Calculated properties

Calculations on SnMnNa2O4 (space group P2/m) (ferromagnetic order) with HSE06 hybrid DFT yield a magnetic moment of 0.62 μB per atom. Calculations on Al2CuCoRu2Ti2 (space group P-4m2) (P-4m2 ordered phase, 33% dissimilar pairs) with DFT (PBEsol) (remark: doubtful) yield an energy relative to the P-4m2 order with 100% unlike pairs of -34.25 meV/atom. With HSE06 hybrid DFT, we obtain for ZrPd (space group P4/nmm) a lowest optical phonon at the zone centre (negative if imaginary) of 109.1 cm⁻¹. Calculations on CoCuAl2 (space group Imm2) with DFT (PBEsol) yield a density of states within about 0.2 eV of the Fermi level of 0.447 states/eV per atom and a mean Fermi velocity of 4.357 10⁵ m/s. With DFT (PBEsol), we obtain for Zn3Cr4Hf (space group P4/mmm) (remark: not the ground state) a bulk modulus of 114 GPa. With PET-OMat-S (machine-learned potential), we obtain for Fe6O (space group P-31m) (remark: doubtful: the cell is unstable against strain in DFT) an elastic constant C44 of 29.25 GPa, a Poisson's ratio (Hill average) of 0.382, a longitudinal speed of sound in a polycrystal of 3.924 km/s, a transverse speed of sound in a polycrystal of 1.713 km/s and an elastic Debye temperature of 239.4 K. Calculations on TlK2CsCl4 (space group P2/m) (biaxially strained by +1% in the (010) plane) with PBEsol0 yield an onset of strong absorption (10 per μm) of 5.956 eV, a reflectance at 589 nm of 6.136 %, a refractive index at 589 nm of 1.659, an extinction coefficient at 589 nm of 0.000, a refractive index at 193 nm of 2.231 and an extinction coefficient at 193 nm of 0.389. Calculations on Sn3Sb2Se6 (space group P-31m) with PET-MAD-S 1.6 (machine-learned potential) yield a formation energy of -0.29 eV per atom. With MACE-MPA-0 (machine-learned potential), we obtain for GaIn3Ir8Fe4 (space group Pm-3m) a lowest optical phonon at the zone centre (negative if imaginary) of 53.19 cm⁻¹. With mBJ, we obtain for SnSr2H8 (space group C2/m) (biaxially strained by +2% in the (001) plane) a computed band gap of 3.70 eV. With DFT (PBEsol), we obtain for ZnCr (space group P4/nmm) (spin spiral, turn angle 90°) a largest spin moment on one atom of 0.000 μB, an energy relative to the parallel start of -0.001 meV per Cr atom and a density of states within about 0.4 eV of the Fermi level of 0.691 states/eV per atom. Calculations on IrSbP (space group P21/c) (+1.6% equibiaxial strain in (001), other strain components zero) with HSE06 hybrid DFT (remark: doubtful) yield a hole mass (harmonic mean over directions) of 0.385 m_e. Calculations on ZnLi3Sc4 (space group P4/mmm) with MACE-MPA-0 (machine-learned potential) yield a bulk modulus of 39 GPa. With WC, we obtain for Zr3N4 (space group R-3m) (remark: doubtful: it includes the strain energy of another functional's geometry) an energy relative to the I-43d structure of 32.45 meV/atom. Calculations on BiSc2SbSe6 (space group Cm) (sheared by +4.5% between the [001] and [010] axes) with HSE06+D3 (remark: doubtful: the k-points may have missed a band edge, or a crossing of bands) yield a computed band gap of 1.43 eV. With HSE06 hybrid DFT, we obtain for Pt2NiAl4 (space group R-3m) a lowest optical phonon at the zone centre (negative if imaginary) of 38.69 cm⁻¹. With HSE06 hybrid DFT, we obtain for Au3Cr (space group Pm-3m) (spin-parallel state) a magnetic moment of 1.18 μB per atom. With DFT (PBEsol), we obtain for Cd2Mg3S2Te3 (space group Cm) a hole mass (harmonic mean over directions) of 0.514 m_e. Calculations on SnAuSr2 (space group Amm2) with HSE06 hybrid DFT yield a lowest optical phonon at the zone centre (negative if imaginary) of 42.02 cm⁻¹. With HSE06 hybrid DFT, we obtain for InGaWO6 (space group P-31c) (-1% uniaxial strain along [0001]) a lattice constant a of 5.076 Å, a lattice constant c of 9.153 Å, a density of 7.550 g/cm³, a mean distance to the nearest neighbour of 1.952 Å, a shortest distance from W to its first shell of neighbours of 1.914 Å and a longest distance from W to its first shell of neighbours of 1.914 Å. Calculations on V4BaO9 (space group Pmmn) with PBEsol+DMFT yield a computed band gap of 0.00 eV. With r2SCAN meta-GGA, we obtain for Mo5Nb2 (space group C2/m) (biaxially strained by +1.5% in the (001) plane) a volume of 16.5 Å³ per atom. Calculations on COSe (space group R3m) (on the lattice of COS) with rVV10 yield a shear modulus (Hill average) of 7.83 GPa, a Young's modulus (Hill average) of 20.34 GPa, an elastic constant C11 of 22.84 GPa, an elastic constant C12 of 10.91 GPa and an elastic constant C13 of 5.67 GPa. With MACE-MPA-0 (machine-learned potential), we obtain for Au8Fe (space group I4/mmm) a bulk modulus of 132 GPa.